Calculated properties

We ran LAK on r²SCAN geometries on an O atom (bonded to 2 In and 2 Zn at 1.99 to 2.16 Å) (the lower in coupling of 2 such) in amorphous indium-zinc oxide (1:2 In:Zn) (undefected host, quenched structure no. 3) (remark: such values missed their lab check; a learned potential made the glass) and found that its quadrupole coupling C_Q of ¹⁷O is 1.24 MHz.
We ran HSE06 on r²SCAN geometries on an O atom (bonded to 2 In, 1 Ga and 1 Zn; 2.39 Å from the defect) at an O vacancy (charge +2; the missing O was bonded to 1 In, 1 Ga and 2 Zn; nearest metals Zn at 2.2 Å, Zn at 2.4 Å, Ga at 2.5 Å, In at 2.6 Å and Ga at 3.5 Å) in amorphous InGaZnO4 (remark: such values missed their lab check; a learned potential made the glass) and found that its quadrupole coupling C_Q of ¹⁷O is -3.38 MHz.
We ran r²SCAN molecular dynamics on one impact of a neutral 25 eV Kr atom on clean Si(100) (p(2×2), buckled dimers) (θ = 0° from the surface normal, impact parameter b = 1.79 Å (Si, top layer) and 0.84 Å (Si, depth 1.4 Å), T$_{slab}$ = 0 K, depth = 0 at the topmost host atom, negative above) (remark: one trajectory, not a mean) and found that its gain in potential energy (at 1.3 fs) is 0.00 eV, its gain in potential energy (at 9.8 fs) is 0.11 eV, its gain in potential energy (at 18.5 fs) is 0.58 eV, its gain in potential energy (at 27.2 fs) is 1.82 eV, its gain in potential energy (at 36.3 fs) is 4.07 eV and its gain in potential energy (at 46.3 fs) is 6.79 eV.
We ran ωB97M-V//ωB97X-D3(BJ) on the gas-phase reaction RuHF$_4$ + H$_2$ → RuH$_2$F$_3$ + HF (remark: this method missed its lab check on activation energies; spin-contaminated) and found that its activation enthalpy at 298 K (from separated reactants, doublet path) is 182.7 kJ/mol.
When the reaction Si3H8(g) → Si2H5* + SiH3* (dissociative adsorption; Si2H5 goes to the Ge atom and SiH3 to the Sn atom) at the two atoms of one dimer (bare Ge and bare Sn) on otherwise H-covered Ge(001) with a (2×1) reconstruction (lateral cell area of 2.56 nm²) is calculated with rev-vdW-DF2//r²SCAN+rVV10 (remark: not checked against measurements), the adsorption energy before reaction (negative if bound) is -0.53 eV and the reaction energy (from the separated reactants to the product, at the best site found) is -1.56 eV.
We ran HSE06 ΔSCF on r²SCAN+rVV10 geometries on a surface Zn atom (bonded to 4 O; 1.4 Å below the adsorbate-free surface's top heavy atom; one of 3 alike) beside intact adsorbed SiMe2(NMe2)2 on hydroxylated wurtzite ZnO(0001), with 5.6 bridging OH per nm² (coverage 0.92 per nm²) (remark: its lab check passed, but had no case like this; the slab has an unscreened polarization field; the slab's own field lowers the top's lines by roughly 0.2 eV against the substrate's; its calibration, in a metal, may not carry over; a bond of the surface opens) and found that its core-level Zn 2p3/2 binding energy (from the vacuum level of the adsorbate-free surface, calibrated to one measured line) is 1024.32 eV.
When interstitial hydrogen in amorphous indium zinc oxide (In:Zn = 2:1) (site-averaged value) is calculated with DD-PBE0 + transition-state theory with r²SCAN prefactors (remark: a learned potential made the glass; not checked against measurements; leaves out hops that are too fast for the theory, which lowers the mean), the log10 of the lowest-barrier hop's rate per second (charge +1, the proton moves to another O, at 400 °C) is 8.0.
When the surface reaction CH$_2$CHCH(ads) → CH$_2$CCH(ads) + H(ads) on Al/Rh-terminated RhAl(110) initially covered with Al(CH$_3$) at 5.9 per nm² (lateral cell area: 1.01 nm²) is calculated with optB88-vdW//rev-vdW-DF2 (remark: not checked against measurements; the layer rearranges into a higher form than its reference, and a lower one may exist; an adsorbed state may be short-lived), the reaction energy (each species adsorbed separately) is 0.49 eV.